Calculated properties

- missing O atom with 2 H atoms added, near the boundary of amorphous HfO2 on amorphous In3GaZn2O8, 6.4 Å deep in a-In3GaZn2O8, measured from interface 1: HISS (remark: one site in one model; shallow levels aren't counted; the passivant doesn't stay bonded at the defect) stable charge state at the a-In3GaZn2O8 VBM 4 e, thermodynamically stable charge state for EF at the a-In3GaZn2O8 CBM 2 e